amorphous Ga-Zn oxide (Ga:Zn = 1:2), Zn atom (bonded to 4 O; 3.32 Å from the defect) at an O vacancy holding one H (charge -1; as H on metal; the missing O was bonded to 1 Ga and 2 Zn; nearest metals Zn at 1.4 Å, Ga at 1.6 Å, Zn at 2.3 Å, Zn at 3.2 Å and Zn at 3.3 Å) by r²SCAN (remark: such values missed their lab check; a learned potential made the glass; metals trap two of the electrons, and in HSE06 such forms are almost never as stable as charge +1; the sign means little, as η is near 1) → quadrupole coupling C_Q of ⁶⁷Zn -18.2 MHz, field-gradient asymmetry η 0.91
amorphous mixed oxide of indium, gallium and zinc in the atomic proportions 1:3:6, Zn atom (bonded to 4 O and 1 H; to 4 O without the defect; 1.93 Å from the defect) at interstitial H (charge -1; as H on metal; nearest metals Zn at 1.7 Å, Zn at 1.8 Å, Zn at 1.9 Å, Zn at 2.4 Å and Ga at 3.1 Å) by r²SCAN (remark: such values missed their lab check; a learned potential made the glass; usually not the lowest form at this charge; includes a lasting rearrangement of the glass) → quadrupole coupling C_Q of ⁶⁷Zn -7.1 MHz, field-gradient asymmetry η 0.40
amorphous gallium zinc oxide with an atomic Ga:Zn ratio of 1:1, Zn atom (bonded to 4 O; 3.77 Å from the defect) at an O vacancy holding two H (charge +2; as one H on metal and a hydroxyl; the missing O was bonded to 1 Ga and 2 Zn; nearest metals Ga at 1.7 Å, Zn at 2.1 Å, Zn at 2.1 Å, Zn at 2.9 Å and Zn at 3.8 Å) by LAK on r²SCAN geometries (remark: such values missed their lab check; a learned potential made the glass) → quadrupole coupling C_Q of ⁶⁷Zn -12.9 MHz
amorphous In-Ga-Zn oxide (In:Ga:Zn = 5:1:6), Zn atom (bonded to 4 O; 3.75 Å from the defect) at an O vacancy holding two H (charge +2; as one H on metal and a hydroxyl; the missing O was bonded to 2 In and 1 Ga; nearest metals Ga at 1.8 Å, In at 2.3 Å, In at 2.4 Å, Zn at 3.4 Å and Zn at 3.7 Å) by LAK on r²SCAN geometries (remark: such values missed their lab check; a learned potential made the glass) → quadrupole coupling C_Q of ⁶⁷Zn 20.5 MHz
amorphous mixed oxide of indium, gallium and zinc in the atomic proportions 3:1:2, Zn atom (bonded to 4 O; to 5 O without the defect; 2.07 Å from the defect) at an O vacancy holding one H (charge -1; as H on metal; the missing O was bonded to 1 In and 3 Zn; nearest metals Zn at 1.7 Å, Zn at 1.9 Å, In at 2.0 Å, Zn at 2.1 Å and Zn at 3.3 Å) by r²SCAN (remark: such values missed their lab check; a learned potential made the glass; it may ionize in a larger cell; metals trap two of the electrons, and in HSE06 such forms are almost never as stable as charge +1) → quadrupole coupling C_Q of ⁶⁷Zn -15.6 MHz, field-gradient asymmetry η 0.87
amorphous mixed oxide of indium, gallium and zinc in the atomic proportions 5:1:3, Zn atom (bonded to 5 O; 3.33 Å from the defect) at an O vacancy holding one H (charge +1; as H on metal; the missing O was bonded to 2 In and 2 Zn; nearest metals Zn at 1.8 Å, In at 2.2 Å, In at 2.2 Å, Zn at 2.9 Å and Zn at 3.5 Å) by HSE06 on r²SCAN geometries (remark: such values missed their lab check; a learned potential made the glass; the sign means little, as η is near 1) → quadrupole coupling C_Q of ⁶⁷Zn 10.7 MHz
amorphous gallium zinc oxide with an atomic Ga:Zn ratio of 1:5, Zn atom (bonded to 4 O; 1.87 Å from the defect) at an O vacancy (charge +2; the missing O was bonded to 4 Zn; nearest metals Zn at 1.9 Å, Zn at 2.0 Å, Zn at 2.3 Å, Zn at 2.4 Å and Ga at 2.9 Å) by HSE06 on r²SCAN geometries (remark: such values missed their lab check; a learned potential made the glass) → quadrupole coupling C_Q of ⁶⁷Zn -30.1 MHz
amorphous In-Ga-Zn oxide (In:Ga:Zn = 1:2:1), Zn atom (bonded to 4 O; 3.09 Å from the defect) at an O vacancy (charge 0; the missing O was bonded to 1 In and 2 Ga; nearest metals Ga at 1.6 Å, Ga at 1.6 Å, In at 2.9 Å, Ga at 3.1 Å and Zn at 3.1 Å) by r²SCAN (remark: such values missed their lab check; a learned potential made the glass) → quadrupole coupling C_Q of ⁶⁷Zn -29.0 MHz, field-gradient asymmetry η 0.66